Q: What does r²SCAN give for Hf2W2Os3 (I4/mmm, No. 139)?
A: The total magnetic moment per atom is 0.0 μ_B/atom.

Task: estimate the r²SCAN result for Ca2Co3Ge4Si (Ibam).
Answer: total magnetic moment per atom 0.1 μ_B/atom

Task: estimate the r2SCAN+U result for Cs4CoTiO6 (Amm2, No. 38).
Answer: calculated density 4.42 g/cm³ and energy relative to competing phases 32 meV/atom

Task: estimate the r²SCAN result for LiCaSbO4 (P2/c).
Answer: calculated density 4.20 g/cm³ and cohesive energy (E_coh) 4.70 eV/atom

Q: What does r²SCAN give for Zr8H9 (R32, No. 155)?
A: The formation enthalpy is -0.4 eV/atom.

Q: What does HSE06 give for LiScPtSn (F-43m, No. 216)?
A: The computed band gap is 1.1 eV.

Task: estimate the HSE06 result for Ag2SrSnS4 (I222, No. 23).
Answer: computed band gap 1.1 eV

Task: estimate the r²SCAN result for Sm2SnS5 (Pbam, No. 55).
Answer: volume per atom 22 Å³/atom

Task: estimate the r²SCAN result for FeCo9Ge20 (R-3m, No. 166).
Answer: total magnetic moment per atom 0.0 μ_B/atom

Task: estimate the HSE06 result for CsKPa2Se6 (P-6m2).
Answer: computed band gap 1.3 eV

Q: What does r²SCAN give for KGdPt3Sn (R3m, No. 160)?
A: The total magnetic moment per atom is 1.2 μ_B/atom.

Task: estimate the r2SCAN+rVV10 result for CuAu-ordered CuGaS2 (P-4m2).
Answer: computed minimum direct band gap 0.92 eV
In the lab, CuGaS2 (chalcopyrite, I-42d) shows a band gap of 2.54 eV (single crystal, 10 K, A-exciton series limit, E parallel c, exciton reflectivity spectra).

Q: What does r2SCAN+rVV10 give for LuSbO4 (I41/a)?
A: The total magnetic moment per atom is 0.0 μ_B/atom.

Task: estimate the r2SCAN+U result for olivine iron phosphate.
Answer: formation enthalpy -2.2 eV/atom
When it is measured, the formation enthalpy is -299.6 kcal/mol (heterosite).

Q: What does r2SCAN+rVV10 give for VI2Br (Cmcm, No. 63)?
A: The computed band gap is 0.0 eV.

Q: What does r2SCAN+D4 give for N2S3Cl2 (P21)?
A: The computed minimum direct band gap is 2.02 eV.

Q: What does r²SCAN give for Th2TiGeO8 (I-4m2)?
A: The formation enthalpy is -3.4 eV/atom.

Task: estimate the r²SCAN result for Zr2WCo3 (R-3m, No. 166).
Answer: max. atomic moment 1.33 μB, magnetic polarization J 0.00 T, unsigned degree of spin polarisation at EF 0.0 % and lowest energy among non-FM spin configurations, referenced to FM -26.1 meV per magnetic atom

Task: estimate the r2SCAN+rVV10 result for Ac2TcO4 (I4/mmm, No. 139).
Answer: calculated density 8.98 g/cm³, energy relative to competing phases 107 meV/atom and cohesive energy (E_coh) 6.61 eV/atom

Q: What does GGA-PBE give for TiNi2ZnSb2 (P-4m2, No. 115)?
A: The total magnetic moment per atom is 0.0 μ_B/atom.

Task: estimate the GGA-PBEsol result for MgNiSi (Cmcm).
Answer: formation enthalpy -0.5 eV/atom

Q: What does r²SCAN give for B-type neodymium oxide (C2/m, No. 12)?
A: The calculated density is 7.08 g/cm³.
In the lab, Nd2O3 (hexagonal, P-3m1) shows a density of 7.28 g/cm³.

Q: What does r2SCAN+D4 give for (PCl3)(POCl3) (P-1, No. 2)?
A: The calculated density is 2.03 g/cm³ and the energy relative to competing phases is 6 meV/atom.

Q: What does GGA-PBE give for Er3Nb2B10 (P6/mmm, No. 191)?
A: The modulus of rigidity (G) is 208 GPa and the elastic modulus (E) is 472 GPa.